{"compound": "InGaZnO4 in the amorphous state", "system": "13 O atoms (those within 4 Å of the defect) at an O vacancy holding one H (charge -1; as H on metal; the missing O was bonded to 2 Ga and 2 Zn; nearest metals Zn at 2.0 Å, Ga at 2.0 Å, Zn at 2.0 Å, Ga at 2.4 Å and Zn at 3.3 Å)", "method": "r2SCAN", "remark": "not checked against measurements; a learned potential made the glass; metals trap two of the electrons, and in HSE06 such forms are almost never as stable as charge +1; without the cell's charged background, about 0.2 eV higher per unit of positive charge", "mean O 1s binding energy shift in the initial-state approximation, relative to the same atoms without the defect [eV]": -0.20}
{"compound": "amorphous In-Ga-Zn-O (In:Ga:Zn = 3:1:1)", "system": "12 O atoms (those within 4 Å of the defect) at an O vacancy holding one H (charge +1; as H on metal; the missing O was bonded to 2 In, 1 Ga and 1 Zn; nearest metals Ga at 1.9 Å, In at 2.4 Å, In at 2.5 Å, Zn at 2.6 Å and In at 3.4 Å)", "method": "r2SCAN", "remark": "not checked against measurements; a learned potential made the glass; without the cell's charged background, about 0.2 eV higher per unit of positive charge", "mean O 1s binding energy shift in the initial-state approximation, relative to the same atoms without the defect [eV]": 0.11}
{"compound": "amorphous In-Ga-Zn-O (In:Ga:Zn = 3:1:2)", "system": "11 non-hydroxyl O atoms (those within 4 Å of the defect) at interstitial H (charge -1; as a hydroxyl; nearest metals In at 2.3 Å, In at 2.4 Å, In at 2.4 Å, In at 2.8 Å and In at 2.9 Å)", "method": "r2SCAN", "remark": "not checked against measurements; a learned potential made the glass; it may ionize in a larger cell; metals trap two of the electrons, and in HSE06 such forms are almost never as stable as charge +1; without the cell's charged background, about 0.2 eV higher per unit of positive charge", "mean O 1s binding energy shift in the initial-state approximation, relative to the same atoms without the defect [eV]": 0.00}
{"compound": "a-HfO2 on monolayer WSe2", "system": "model's 10 O atoms bonded to two Hf in the amorphous HfO2 in a stack", "method": "PBEsol on HSE06+D3(BJ) geometries", "remark": "atoms' shifts narrowly missed their lab check; one small model of the interface", "average O 1s binding-energy shift in the initial-state approximation, referenced to the mean of the oxygen atoms inside the amorphous HfO2 [eV]": -0.65, "initial-state O 1s XPS shift (minimum, referenced to the average peak position inside the amorphous HfO2 film) [eV]": -1.04, "highest initial-state O 1s binding energy shift with respect to the average inside the a-HfO2 [eV]": -0.42}
{"compound": "amorphous In-Ga-Zn-O (In:Ga:Zn = 5:1:3)", "system": "11 O atoms (those within 4 Å of the defect) at interstitial H (charge -1; as H on metal; nearest metals Zn at 1.7 Å, Ga at 1.7 Å, Zn at 2.8 Å, Zn at 2.9 Å and Ga at 3.1 Å)", "method": "r2SCAN", "remark": "not checked against measurements; a learned potential made the glass; usually not the lowest form at this charge; includes a lasting rearrangement of the glass; without the cell's charged background, about 0.2 eV higher per unit of positive charge", "mean O 1s binding energy shift in the initial-state approximation, relative to the same atoms without the defect [eV]": -0.13}
{"compound": "amorphous In-Ga oxide (In:Ga = 3:1)", "system": "11 non-hydroxyl O atoms (those within 4 Å of the defect) at interstitial H (charge +1; as a hydroxyl; nearest metals Ga at 2.4 Å, In at 2.5 Å, Ga at 2.5 Å, In at 2.5 Å and In at 2.6 Å)", "method": "r2SCAN", "remark": "not checked against measurements; a learned potential made the glass; the structure isn't a minimum in HSE06; without the cell's charged background, about 0.2 eV higher per unit of positive charge", "mean O 1s binding energy shift in the initial-state approximation, relative to the same atoms without the defect [eV]": 0.15}
{"compound": "amorphous In-Ga-Zn-O (In:Ga:Zn = 4:1:1)", "system": "13 O atoms (those within 4 Å of the defect) at interstitial H (charge -1; as H on metal; nearest metals In at 1.8 Å, In at 1.9 Å, Zn at 3.1 Å, In at 3.3 Å and Ga at 3.3 Å)", "method": "r2SCAN", "remark": "not checked against measurements; a learned potential made the glass; usually not the lowest form at this charge; without the cell's charged background, about 0.2 eV higher per unit of positive charge", "mean O 1s binding energy shift in the initial-state approximation, relative to the same atoms without the defect [eV]": -0.06}
{"compound": "amorphous In-Zn oxide (In:Zn = 1:3)", "system": "12 O atoms (those within 4 Å of the defect) at an O vacancy (charge +2; the missing O was bonded to 1 In and 3 Zn; nearest metals In at 2.1 Å, Zn at 2.3 Å, Zn at 2.7 Å, Zn at 3.1 Å and Zn at 3.2 Å)", "method": "r2SCAN", "remark": "not checked against measurements; a learned potential made the glass; without the cell's charged background, about 0.2 eV higher per unit of positive charge", "mean O 1s binding energy shift in the initial-state approximation, relative to the same atoms without the defect [eV]": 0.24}
{"compound": "amorphous In-Ga-Zn-O (In:Ga:Zn = 3:2:1)", "system": "10 O atoms (those within 4 Å of the defect) at an O vacancy (charge +2; the missing O was bonded to 3 In and 1 Ga; nearest metals Ga at 2.1 Å, In at 2.3 Å, In at 2.4 Å, In at 2.8 Å and Zn at 2.9 Å)", "method": "r2SCAN", "remark": "not checked against measurements; a learned potential made the glass; includes a lasting rearrangement of the glass; without the cell's charged background, about 0.2 eV higher per unit of positive charge", "mean O 1s binding energy shift in the initial-state approximation, relative to the same atoms without the defect [eV]": -0.06}
{"compound": "amorphous Ga-Zn oxide (Ga:Zn = 1:1)", "system": "12 O atoms (those within 4 Å of the defect) at an O vacancy (charge +2; the missing O was bonded to 1 Ga and 2 Zn; nearest metals Ga at 1.8 Å, Zn at 2.1 Å, Zn at 2.2 Å, Ga at 3.2 Å and Zn at 3.5 Å)", "method": "r2SCAN", "remark": "not checked against measurements; a learned potential made the glass; without the cell's charged background, about 0.2 eV higher per unit of positive charge", "mean O 1s binding energy shift in the initial-state approximation, relative to the same atoms without the defect [eV]": 0.13}
{"compound": "amorphous In-Zn mixed oxide with a molar In-to-Zn ratio of 2:1", "system": "10 O atoms (those within 4 Å of the defect) at an O vacancy (charge +2; the missing O was bonded to 3 In and 1 Zn; nearest metals Zn at 1.9 Å, In at 2.1 Å, In at 2.4 Å, In at 2.9 Å and In at 3.3 Å)", "method": "r2SCAN", "remark": "not checked against measurements; a learned potential made the glass; includes a lasting rearrangement of the glass; without the cell's charged background, about 0.2 eV higher per unit of positive charge", "mean O 1s binding energy shift in the initial-state approximation, relative to the same atoms without the defect [eV]": 0.26}
{"compound": "In2O3 in the amorphous state", "system": "12 O atoms (those within 4 Å of the defect) at an O vacancy (charge +2; the missing O was bonded to 4 In; nearest metals In at 2.1 Å, In at 2.2 Å, In at 2.3 Å, In at 2.7 Å and In at 3.5 Å)", "method": "r2SCAN", "remark": "not checked against measurements; a learned potential made the glass; the structure isn't a minimum in HSE06; includes a lasting rearrangement of the glass; without the cell's charged background, about 0.2 eV higher per unit of positive charge", "mean O 1s binding energy shift in the initial-state approximation, relative to the same atoms without the defect [eV]": 0.24}
{"compound": "amorphous In-Zn oxide (In:Zn = 1:2)", "system": "12 O atoms (those within 4 Å of the defect) at an O vacancy holding one H (charge +1; as H on metal; the missing O was bonded to 2 In and 2 Zn; nearest metals Zn at 1.9 Å, In at 2.1 Å, In at 2.3 Å, Zn at 2.9 Å and Zn at 3.5 Å)", "method": "r2SCAN", "remark": "not checked against measurements; a learned potential made the glass; without the cell's charged background, about 0.2 eV higher per unit of positive charge", "mean O 1s binding energy shift in the initial-state approximation, relative to the same atoms without the defect [eV]": 0.15}
{"compound": "amorphous HfO2 film with TiN(001) top and bottom electrodes and 5.2 × 10¹⁴ cm⁻² of extra oxygen", "system": "model's 20 O atoms bonded to two Hf and one Ti in the amorphous HfO2 in a stack", "method": "PBEsol on r²SCAN geometries", "remark": "atoms' shifts narrowly missed their lab check; one small model of the interface; the stack has a lower, rebuilt form; the shift's zero is unsure by a few tenths of an eV", "mean O 1s binding energy shift in the initial-state approximation, relative to the average binding energy in amorphous HfO2 at 3–5.5 Å from the metal [eV]": 0.46, "lowest initial-state O 1s chemical shift referenced to the mean peak position in amorphous HfO2 between 3 and 5.5 Å from the metal [eV]": 0.32, "maximum O 1s initial-state CLS with respect to the average line position 3–5.5 Å from the metal in a-HfO2 [eV]": 0.64}
{"compound": "amorphous In-Ga-Zn-O (In:Ga:Zn = 4:2:3)", "system": "18 O atoms (those within 4 Å of the defect) at an O vacancy holding one H (charge -1; as H on metal; the missing O was bonded to 1 In, 1 Ga and 1 Zn; nearest metals Zn at 1.8 Å, In at 1.8 Å, In at 2.8 Å, In at 2.9 Å and Ga at 3.1 Å)", "method": "r2SCAN", "remark": "not checked against measurements; a learned potential made the glass; metals trap two of the electrons, and in HSE06 such forms are almost never as stable as charge +1; without the cell's charged background, about 0.2 eV higher per unit of positive charge", "mean O 1s binding energy shift in the initial-state approximation, relative to the same atoms without the defect [eV]": -0.15}
{"compound": "Al2O3 on Ga-terminated GaAs(001)", "system": "model's 8 O atoms bonded to two Ga and one Al in the amorphous Al2O3 in a stack", "method": "PBEsol on HSE06 geometries", "remark": "atoms' shifts narrowly missed their lab check; one small model of the interface", "average O 1s binding-energy shift in the initial-state approximation, referenced to the mean of the oxygen atoms inside the amorphous Al2O3 [eV]": 0.28, "initial-state O 1s XPS shift (minimum, referenced to the average peak position inside the amorphous Al2O3 film) [eV]": 0.09, "highest initial-state O 1s binding energy shift with respect to the average inside the a-Al2O3 [eV]": 0.51}
{"compound": "amorphous In-Ga-Zn-O (In:Ga:Zn = 1:3:2)", "system": "10 non-hydroxyl O atoms (those within 4 Å of the defect) at interstitial H (charge +1; as a hydroxyl; nearest metals Zn at 2.4 Å, Zn at 2.5 Å, In at 2.6 Å, Zn at 2.7 Å and Zn at 3.0 Å)", "method": "r2SCAN", "remark": "not checked against measurements; a learned potential made the glass; without the cell's charged background, about 0.2 eV higher per unit of positive charge", "mean O 1s binding energy shift in the initial-state approximation, relative to the same atoms without the defect [eV]": 0.06}
{"compound": "amorphous Ga-Zn mixed oxide with a molar Ga-to-Zn ratio of 1:5", "system": "10 O atoms (those within 4 Å of the defect) at an O vacancy holding one H (charge +1; as H on metal; the missing O was bonded to 4 Zn; nearest metals Zn at 1.7 Å, Zn at 2.1 Å, Zn at 2.8 Å, Zn at 3.2 Å and Zn at 3.6 Å)", "method": "r2SCAN", "remark": "not checked against measurements; a learned potential made the glass; includes a lasting rearrangement of the glass; without the cell's charged background, about 0.2 eV higher per unit of positive charge", "mean O 1s binding energy shift in the initial-state approximation, relative to the same atoms without the defect [eV]": 0.13}
{"compound": "amorphous In-Ga-Zn-O (In:Ga:Zn = 10:1:1)", "system": "10 non-hydroxyl O atoms (those within 4 Å of the defect) at interstitial H (charge -1; as a hydroxyl; nearest metals In at 2.5 Å, In at 2.8 Å, In at 2.8 Å, Ga at 2.8 Å and Zn at 2.9 Å)", "method": "r2SCAN", "remark": "not checked against measurements; a learned potential made the glass; it may ionize in a larger cell; metals trap two of the electrons, and in HSE06 such forms are almost never as stable as charge +1; includes a lasting rearrangement of the glass; without the cell's charged background, about 0.2 eV higher per unit of positive charge", "mean O 1s binding energy shift in the initial-state approximation, relative to the same atoms without the defect [eV]": -0.18}
{"compound": "Ru(0001)/a-SiO2/Ru(0001) MIM structure with 1.1 added oxygen atoms per nm²", "system": "model's 2 O atoms bonded to one Ru and one Si in the amorphous SiO2 in a stack", "method": "PBEsol on r²SCAN geometries", "remark": "atoms' shifts narrowly missed their lab check; one small model of the interface; the shift's zero is unsure by a few tenths of an eV", "mean O 1s binding energy shift in the initial-state approximation, relative to the average binding energy in amorphous SiO2 at 3–5.5 Å from the metal [eV]": -0.46, "lowest initial-state O 1s chemical shift referenced to the mean peak position in amorphous SiO2 between 3 and 5.5 Å from the metal [eV]": -0.60, "maximum O 1s initial-state CLS with respect to the average line position 3–5.5 Å from the metal in a-SiO2 [eV]": -0.33}
{"compound": "amorphous Al2O3 on amorphous InGaZnO4", "system": "model's 2 O atoms bonded to two Zn and one Ga in the amorphous InGaZnO4 in a stack", "method": "PBEsol on HSE06 geometries", "remark": "atoms' shifts narrowly missed their lab check; one small model of the interface", "average O 1s binding-energy shift in the initial-state approximation, referenced to the mean of the oxygen atoms inside the amorphous InGaZnO4 [eV]": -0.26, "initial-state O 1s XPS shift (minimum, referenced to the average peak position inside the amorphous InGaZnO4 film) [eV]": -0.56, "highest initial-state O 1s binding energy shift with respect to the average inside the a-InGaZnO4 [eV]": 0.04}
{"compound": "amorphous In-Ga-Zn-O (In:Ga:Zn = 1:1:2)", "system": "18 non-hydroxyl O atoms (those within 4 Å of the defect) at an O vacancy holding two H (charge +2; as one H on metal and a hydroxyl; the missing O was bonded to 1 In, 1 Ga and 2 Zn; nearest metals In at 2.0 Å, Zn at 2.2 Å, Zn at 2.4 Å, Ga at 2.6 Å and Zn at 3.5 Å)", "method": "r2SCAN", "remark": "not checked against measurements; a learned potential made the glass; includes a lasting rearrangement of the glass; without the cell's charged background, about 0.2 eV higher per unit of positive charge", "mean O 1s binding energy shift in the initial-state approximation, relative to the same atoms without the defect [eV]": 0.02}
{"compound": "amorphous In-Ga mixed oxide with a molar In-to-Ga ratio of 2:1", "system": "11 O atoms (those within 4 Å of the defect) at interstitial H (charge -1; as H on metal; nearest metals In at 1.9 Å, In at 2.0 Å, In at 2.4 Å, Ga at 2.7 Å and Ga at 3.2 Å)", "method": "r2SCAN", "remark": "not checked against measurements; a learned potential made the glass; usually not the lowest form at this charge; without the cell's charged background, about 0.2 eV higher per unit of positive charge", "mean O 1s binding energy shift in the initial-state approximation, relative to the same atoms without the defect [eV]": -0.09}
{"compound": "amorphous In-Ga-Zn-O (In:Ga:Zn = 2:1:2)", "system": "12 O atoms (those within 4 Å of the defect) at interstitial H (charge -1; as H on metal; nearest metals Ga at 1.7 Å, Ga at 1.8 Å, In at 2.7 Å, Zn at 3.0 Å and Ga at 3.3 Å)", "method": "r2SCAN", "remark": "not checked against measurements; a learned potential made the glass; usually not the lowest form at this charge; without the cell's charged background, about 0.2 eV higher per unit of positive charge", "mean O 1s binding energy shift in the initial-state approximation, relative to the same atoms without the defect [eV]": -0.15}
{"compound": "amorphous In-Ga mixed oxide with a molar In-to-Ga ratio of 1:1", "system": "10 O atoms (those within 4 Å of the defect) at an O vacancy (charge +2; the missing O was bonded to 1 In and 2 Ga; nearest metals Ga at 1.9 Å, In at 2.5 Å, Ga at 2.7 Å, In at 3.4 Å and Ga at 3.5 Å)", "method": "r2SCAN", "remark": "not checked against measurements; a learned potential made the glass; includes a lasting rearrangement of the glass; without the cell's charged background, about 0.2 eV higher per unit of positive charge", "mean O 1s binding energy shift in the initial-state approximation, relative to the same atoms without the defect [eV]": 0.04}
{"compound": "amorphous In-Ga-Zn-O (In:Ga:Zn = 5:1:6)", "system": "12 O atoms (those within 4 Å of the defect) at an O vacancy (charge 0; the missing O was bonded to 2 In and 2 Zn; nearest metals In at 1.4 Å, Zn at 2.2 Å, Zn at 2.6 Å, Zn at 2.6 Å and In at 2.7 Å)", "method": "r2SCAN", "remark": "not checked against measurements; a learned potential made the glass", "mean O 1s binding energy shift in the initial-state approximation, relative to the same atoms without the defect [eV]": 0.09}
{"compound": "amorphous In-Ga-Zn-O (In:Ga:Zn = 1:3:6)", "system": "12 O atoms (those within 4 Å of the defect) at an O vacancy (charge +2; the missing O was bonded to 1 In and 2 Zn; nearest metals In at 2.3 Å, Zn at 2.6 Å, Zn at 2.9 Å, Zn at 2.9 Å and Zn at 3.1 Å)", "method": "r2SCAN", "remark": "not checked against measurements; a learned potential made the glass; without the cell's charged background, about 0.2 eV higher per unit of positive charge", "mean O 1s binding energy shift in the initial-state approximation, relative to the same atoms without the defect [eV]": 0.17}
{"compound": "amorphous In-Ga-Zn oxide (In:Ga:Zn = 2:1:1)", "system": "12 O atoms (those within 4 Å of the defect) at an O vacancy holding one H (charge +1; as H on metal; the missing O was bonded to 3 In and 1 Ga; nearest metals In at 2.0 Å, Ga at 2.0 Å, In at 2.7 Å, In at 3.3 Å and Ga at 3.6 Å)", "method": "r2SCAN", "remark": "not checked against measurements; a learned potential made the glass; without the cell's charged background, about 0.2 eV higher per unit of positive charge", "mean O 1s binding energy shift in the initial-state approximation, relative to the same atoms without the defect [eV]": 0.10}
{"compound": "amorphous In-Ga-Zn oxide (In:Ga:Zn = 1:1:4)", "system": "13 non-hydroxyl O atoms (those within 4 Å of the defect) at interstitial H (charge +1; as a hydroxyl; nearest metals Ga at 2.5 Å, Zn at 2.5 Å, Zn at 2.6 Å, Zn at 2.7 Å and In at 2.8 Å)", "method": "r2SCAN", "remark": "not checked against measurements; a learned potential made the glass; without the cell's charged background, about 0.2 eV higher per unit of positive charge", "mean O 1s binding energy shift in the initial-state approximation, relative to the same atoms without the defect [eV]": 0.07}
{"compound": "monoclinic HfO2(010) between Mo(110) electrodes with 5.6 more O per nm²", "system": "model's 48 O atoms bonded to three Hf in the monoclinic HfO2(010) in a stack", "method": "PBEsol on r²SCAN geometries", "remark": "atoms' shifts narrowly missed their lab check; one small model of the interface; the shift's zero is unsure by a few tenths of an eV", "initial-state ⟨ΔBE⟩ of O 1s vs. the monoclinic HfO2(010) average at 3–5.5 Å from the metal [eV]": -0.25, "min ΔE_init(O 1s) relative to the mean binding energy 3–5.5 Å from the metal in monoclinic HfO2(010) [eV]": -0.50, "maximum initial-state (IS) O 1s core-level binding-energy shift, with zero at the mean line 3–5.5 Å into the monoclinic HfO2(010) from the metal [eV]": -0.04}
{"compound": "amorphous In-Ga-Zn-O (In:Ga:Zn = 1:2:1)", "system": "12 O atoms (those within 4 Å of the defect) at an O vacancy (charge +2; the missing O was bonded to 2 In and 1 Ga; nearest metals Ga at 2.0 Å, In at 2.0 Å, In at 2.9 Å, In at 3.4 Å and Ga at 3.5 Å)", "method": "r2SCAN", "remark": "not checked against measurements; a learned potential made the glass; includes a lasting rearrangement of the glass; without the cell's charged background, about 0.2 eV higher per unit of positive charge", "mean O 1s binding energy shift in the initial-state approximation, relative to the same atoms without the defect [eV]": 0.14}
{"compound": "amorphous In-Zn mixed oxide with a molar In-to-Zn ratio of 1:1", "system": "12 O atoms (those within 4 Å of the defect) at interstitial H (charge -1; as H on metal; nearest metals Zn at 1.7 Å, Zn at 1.8 Å, In at 2.2 Å, Zn at 3.3 Å and Zn at 3.3 Å)", "method": "r2SCAN", "remark": "not checked against measurements; a learned potential made the glass; usually not the lowest form at this charge; includes a lasting rearrangement of the glass; without the cell's charged background, about 0.2 eV higher per unit of positive charge", "mean O 1s binding energy shift in the initial-state approximation, relative to the same atoms without the defect [eV]": -0.12}